Calculations on an O atom (bonded to 1 In, 1 Ga and 2 Zn; 3.23 Å from the defect) at interstitial H (charge +1; as a hydroxyl; nearest metals In at 2.4 Å, In at 2.6 Å, Zn at 2.8 Å, Zn at 2.8 Å and Ga at 2.8 Å) in a-InGaZnO4 model prepared by cooling at 270 K/ps with HSE06 on r²SCAN geometries (remark: such values missed their lab check; a learned potential made the glass) yield a quadrupole coupling C_Q of ¹⁷O of -2.67 MHz.
Calculations on an O atom (bonded to 4 Zn; 3.56 Å from the defect) at an O vacancy (charge +2; the missing O was bonded to 1 Ga and 3 Zn; nearest metals Zn at 2.1 Å, Ga at 2.3 Å, Zn at 2.5 Å, Zn at 2.6 Å and Zn at 3.1 Å) in amorphous In-Ga-Zn-O (In:Ga:Zn = 1:3:6) with HSE06 on r²SCAN geometries (remark: such values missed their lab check; a learned potential made the glass; includes a lasting rearrangement of the glass) yield a quadrupole coupling C_Q of ¹⁷O of 2.33 MHz.
Calculations on an O atom (bonded to 2 In and 2 Ga; 2.74 Å from the defect) at interstitial H (charge -1; as a hydroxyl; nearest metals Ga at 2.5 Å, In at 2.6 Å, Ga at 2.6 Å, In at 2.8 Å and Ga at 2.9 Å) in amorphous In-Ga mixed oxide with a molar In-to-Ga ratio of 1:2 with HSE06 on r²SCAN geometries (remark: such values missed their lab check; a learned potential made the glass; metals trap two of the electrons, and in HSE06 such forms are almost never as stable as charge +1; includes a lasting rearrangement of the glass) yield a quadrupole coupling C_Q of ¹⁷O of 3.51 MHz.
Calculations on an O atom (bonded to 1 Ga and 2 Zn; 3.88 Å from the defect) at interstitial H (charge -1; as H on metal; nearest metals Zn at 1.5 Å, Ga at 2.1 Å, In at 3.3 Å, Zn at 3.4 Å and Ga at 3.5 Å) in amorphous In-Ga-Zn-O (In:Ga:Zn = 1:2:1) with HSE06 on r²SCAN geometries (remark: such values missed their lab check; a learned potential made the glass; usually not the lowest form at this charge; includes a lasting rearrangement of the glass) yield a quadrupole coupling C_Q of ¹⁷O of 4.66 MHz.
With LAK on r²SCAN geometries, we obtain for an O atom (bonded to 4 In; 3.08 Å from the defect) at an O vacancy (charge +2; the missing O was bonded to 3 In; nearest metals In at 2.1 Å, In at 2.1 Å, In at 2.3 Å, In at 3.5 Å and In at 3.6 Å) in amorphous In2O3 (remark: such values missed their lab check; a learned potential made the glass; includes a lasting rearrangement of the glass) a quadrupole coupling C_Q of ¹⁷O of 2.26 MHz.
With r²SCAN with semicore states, we obtain for an O atom (bonded to 3 In at 2.04 to 2.13 Å) in amorphous In-Ga-Zn-O (In:Ga:Zn = 2:2:1) (pristine structure from quench run 5) (remark: such values missed their lab check; a learned potential made the glass) a quadrupole coupling C_Q of ¹⁷O of 4.89 MHz.
Calculations on an O atom (bonded to 1 In, 1 Ga and 1 Zn at 1.81 to 2.05 Å) in amorphous In-Ga-Zn-O (In:Ga:Zn = 3:2:1) (pristine structure from quench run 1) with LAK on r²SCAN geometries (remark: such values missed their lab check; a learned potential made the glass) yield a quadrupole coupling C_Q of ¹⁷O of 3.31 MHz.
Calculations on an O atom (neighbours Ga at 1.82 Å (which has 4 O), Ga at 1.87 Å (4 O), Zn at 2.05 Å (4 O); 3.23 Å from the defect) at an O vacancy holding one H (charge +1; as H on metal; the missing O was bonded to 1 In and 2 Ga; nearest metals Ga at 1.8 Å, In at 2.3 Å, Ga at 2.7 Å, In at 3.6 Å and In at 3.6 Å) in amorphous In-Ga-Zn oxide (In:Ga:Zn = 4:1:1) with HSE06 on r²SCAN geometries (remark: such values missed their lab check; a learned potential made the glass) yield a quadrupole coupling C_Q of ¹⁷O of 5.44 MHz and a field-gradient asymmetry η of 0.46.
With r2SCAN, we obtain for an O atom (bonded to 2 In and 2 Zn; 2.60 Å from the defect) at interstitial H (charge -1; as a hydroxyl; nearest metals Zn at 2.3 Å, Zn at 2.6 Å, Zn at 2.6 Å, In at 2.7 Å and Ga at 3.0 Å) in amorphous In-Ga-Zn oxide (In:Ga:Zn = 5:1:3) (remark: such values missed their lab check; a learned potential made the glass; it may ionize in a larger cell; metals trap two of the electrons, and in HSE06 such forms are almost never as stable as charge +1) a quadrupole coupling C_Q of ¹⁷O of 1.55 MHz and a field-gradient asymmetry η of 0.69.
Calculations on an O atom (bonded to 2 Ga and 2 Zn; 3.70 Å from the defect) at interstitial H (charge -1; as a hydroxyl; nearest metals Ga at 2.4 Å, Ga at 2.4 Å, Ga at 2.5 Å, In at 2.7 Å and In at 2.9 Å) in amorphous In-Ga-Zn-O (In:Ga:Zn = 1:4:1) with r2SCAN (remark: such values missed their lab check; a learned potential made the glass; metals trap two of the electrons, and in HSE06 such forms are almost never as stable as charge +1; includes a lasting rearrangement of the glass) yield a quadrupole coupling C_Q of ¹⁷O of -2.36 MHz and a field-gradient asymmetry η of 0.16.
With HSE06 on r²SCAN geometries, we obtain for an O atom (bonded to 2 In and 1 Ga at 1.84 to 2.09 Å) in amorphous In-Ga-Zn-O (In:Ga:Zn = 4:2:3) (pristine structure from quench run 1) (remark: such values missed their lab check; a learned potential made the glass) a quadrupole coupling C_Q of ¹⁷O of 4.42 MHz.
Calculations on an O atom (bonded to 4 In; 3.14 Å from the defect) at an O vacancy holding two H (charge +2; as one H on metal and a hydroxyl; the missing O was bonded to 3 In; nearest metals In at 1.8 Å, In at 2.5 Å, In at 2.7 Å, Zn at 3.3 Å and In at 3.5 Å) in amorphous In-Ga-Zn-O (In:Ga:Zn = 3:1:1) with r2SCAN (remark: such values missed their lab check; a learned potential made the glass) yield a quadrupole coupling C_Q of ¹⁷O of 0.88 MHz and a field-gradient asymmetry η of 0.89.
Calculations on an O atom (bonded to 1 In and 2 Ga; to 1 In and 3 Ga without the defect; 2.72 Å from the defect) at an O vacancy (charge +2; the missing O was bonded to 2 In and 2 Ga; nearest metals Ga at 2.0 Å, In at 2.4 Å, In at 3.0 Å, Ga at 3.1 Å and In at 3.3 Å) in amorphous In-Ga oxide (In:Ga = 1:5) with LAK on r²SCAN geometries (remark: such values missed their lab check; a learned potential made the glass; includes a lasting rearrangement of the glass) yield a quadrupole coupling C_Q of ¹⁷O of -4.31 MHz.
Calculations on an O atom (bonded to 1 In, 1 Ga and 2 Zn; 2.62 Å from the defect) at interstitial H (charge -1; as H on metal; nearest metals Zn at 1.7 Å, Ga at 1.8 Å, In at 2.6 Å, Ga at 3.2 Å and Zn at 3.2 Å) in amorphous In-Ga-Zn-O (In:Ga:Zn = 3:1:2) with LAK on r²SCAN geometries (remark: such values missed their lab check; a learned potential made the glass; usually not the lowest form at this charge) yield a quadrupole coupling C_Q of ¹⁷O of 2.58 MHz.
With r2SCAN, we obtain for an O atom (bonded to 1 In, 1 Ga and 2 Zn at 1.83 to 2.22 Å) in amorphous In-Ga-Zn-O (In:Ga:Zn = 2:1:1) (pristine structure from quench run 7) (remark: such values missed their lab check; a learned potential made the glass) a quadrupole coupling C_Q of ¹⁷O of 2.05 MHz and a field-gradient asymmetry η of 0.48.
Calculations on an O atom (bonded to 2 In and 1 Zn; to 1 In, 1 Ga and 1 Zn without the defect; 2.05 Å from the defect) at an O vacancy holding one H (charge -1; as H on metal; the missing O was bonded to 1 In, 1 Ga and 1 Zn; nearest metals In at 1.7 Å, In at 2.0 Å, In at 2.3 Å, Zn at 2.3 Å and Zn at 3.7 Å) in amorphous In-Ga-Zn-O (In:Ga:Zn = 5:1:6) with LAK on r²SCAN geometries (remark: such values missed their lab check; a learned potential made the glass; the structure isn't a minimum in HSE06; metals trap two of the electrons, and in HSE06 such forms are almost never as stable as charge +1) yield a quadrupole coupling C_Q of ¹⁷O of 3.55 MHz.